When Sn replacing Sb in orthorhombic Ca5Ga2Sb6 [Pbam] (4h site at (0.02, 0.4, 0.5), under the most favorable growth conditions for the defect) is calculated with r2SCAN+rVV10 with HSE06 band edges, the formation energy with the Fermi level at midgap is 0.30 eV.
When C replacing P in hexagonal CaP2Sr [P-62m] (Wyckoff site 4h, x = 1/3, y = 2/3, z = 0.31, optimal growth conditions for forming this defect) is calculated with r2SCAN+rVV10 with HSE06 band edges, the formation energy with the Fermi level at midgap is 3.15 eV.
We ran HSE06 on monoclinic C2H5IN6PbS [P21/c] and found that its calculated band gap of the monolayer is 3.90 eV.
We ran r2SCAN on V_Al-mediated Ca_Al diffusion in θ-Al2O3 [C2/m] (q = -4) (remark: r2SCAN's barrier changed by +0.33 eV from the smaller supercell to the larger, so it may not be converged in the cell's size) and found that its migration energy barrier along the [0 1 0] direction is 2.96 eV, its max. ETS over solute jumps is 2.16 eV, its upper-bound migration energy Em parallel to the (0 0 1) plane is 3.35 eV and its upper bound to the energy barrier for migration in three dimensions is 3.47 eV.